Computed values

| Crystal | System | Theory | Remark | Result |
|---|---|---|---|---|
| unsupported 6-cation-layer (100) slab cleaved from ferroelectric o-Hf0.5Zr0.5O2 (Pca21) | polar axis c, Hf and Zr in alternate planes, with 1 × (O added as a peroxide) on each face per 26 Å² cell | one-shot HSE06 on r²SCAN+rVV10 orbitals and geometries | not checked against measurements | surface energy (mean of both faces, relative to the crystal and free O2 at 0 K) 1.61 J/m²; energy relative to the bulk monoclinic (P21/c) phase and free O2 at 0 K 493.6 meV per cation; energy of the crystal that it was cut from relative to the bulk monoclinic (P21/c) phase 66.1 meV per cation; energy change from the bare film (per O added as a peroxide, taking up O2, negative if favorable) 0.254 eV; change in ionisation energy from the bare film (from the bulk band edge, mean of both faces) -0.15 eV |
| amorphous In-Ga-Zn oxide (In:Ga:Zn = 1:3:2) | O atom (bonded to 2 Ga and 1 Zn at 1.84 to 1.92 Å) (the higher in coupling of 2 such), defect-free, quenched sample 5 | r2SCAN | such values missed their lab check; a learned potential made the glass | quadrupole coupling C_Q of ¹⁷O 4.81 MHz; field-gradient asymmetry η 0.25 |
| gas-phase dissociation CF3CF=CHF⁺ → CF3CFCH⁺ (rearranged) + F | parent molecule: (Z)-1,2,3,3,3-pentafluoropropene | ωB97M-V//ωB97X-D3(BJ) | not checked against measurements | dissociation energy at 0 K 2.57 eV |
| In-Ga-O in the amorphous phase (In:Ga at. ratio 1:2) | In atom (bonded to 4 O at 2.05 to 2.12 Å), defect-free, quenched sample 1 | HSE06 on r²SCAN geometries | such values missed their lab check, which had only other elements; a learned potential made the glass | quadrupole coupling C_Q of ¹¹⁵In -254 MHz |
| bis(N,N'-diisopropylacetamidinato)nickel adsorbed on bare Cu(111) | coverage 0.67 per nm², intact | rev-vdW-DF2 | - | shortest bond from adsorbate Ni to surface Cu 2.41 Å |
| the gas-phase reaction HF + cyclo[NHSiH2NHSiH2] → NH2SiH2NHSiH2F | second reactant: a molecular model of a silazane ring of two Si; surface modeled: silicon nitride | PW6B95-D3(BJ)//ωB97X-D3(BJ) | not checked against measurements; a structure keeps a stray imaginary mode | activation enthalpy at 298 K (from separated reactants, singlet path) 33.9 kJ/mol |
| the aqueous cleavage of the Ge-O bond of GeH3-OH by H2O2 (keeping its O-O bond) | 3 further explicit waters, etchant at 1 mol/L, associative path | DLPNO-CCSD(T)/CBS//B3LYP-D4 plus ωB97M-V/SMD solvation | this method missed its lab check; the change with temperature is unreliable | log10 of the Eyring rate per bond in s⁻¹ (80 °C, 1 mol/L of etchant) -5.0 |
| *AlH3F → *AlH3 + *F over Ru(0001) | - | harmonic transition-state theory on optB88-vdW//rev-vdW-DF2 | the same calculation in rev-vdW-DF2 missed its lab check on barriers | log10 of the forward rate constant in s⁻¹ (200 °C) -7.8; log10 of the forward rate constant in s⁻¹ (300 °C) -4.2; log10 of the forward rate constant in s⁻¹ (400 °C) -1.6; log10 of the backward rate constant in s⁻¹ (300 °C, per site at unit coverages) 11.6 |
| an isolated pair of neutral Ar and Nb atoms | lowest electronic state found, head-on collision, by centre-of-mass energy | scalar-relativistic r²SCAN | not checked against measurements | distance of closest approach (at 1000 eV) 0.553 Å; distance of closest approach (at 3000 eV) 0.3786 Å |
| gas-phase dissociative ionization e⁻ + Hf(OEt)3 → Hf(OEt)2 + OEt⁺ (rearranged) + 2 e⁻ | - | PBE0-D3(BJ)//ωB97X-D3(BJ) | not checked against measurements | thermochemical threshold energy at 0 K 11.22 eV |
| gas-phase reaction CH3CH2OH + cyclo[OSiH2OSiH2OSiH2OSiH2] → CH3CH2OSiH2OSiH2OSiH2OSiH2OH | second reactant: a molecular model of a siloxane ring of four Si; surface modeled: silica | ωB97X-D3(BJ) | - | Hirshfeld charge on the Si at the reaction site in the product 0.48 e |
| gaseous SiF3(OiPr) | name: trifluoro(isopropoxy)silane | r²SCAN-D4//ωB97X-D3(BJ) | not checked against measurements; the ion is at best metastable; a dipole-bound anion wouldn't show in this basis | adiabatic electron affinity -0.54 eV |